DFT results

Compound; Symmetry; System; Functional; Remark; Binding energy to the dislocation in charge state +1 (positive = attractive) [eV]
carborundum; P6_3mc; P on Si's site at the C core of the Frank partial of vacancy type, 4H polytype, Burgers vector 1/4[0001], line along ⟨11-20⟩, fault plane (0001), lowest core structure found, one defect per 12.3 Å of line; dielectric-dependent r2SCAN hybrid on r2SCAN geometries; the same calculation in r2SCAN missed its lab check in Si; 0.64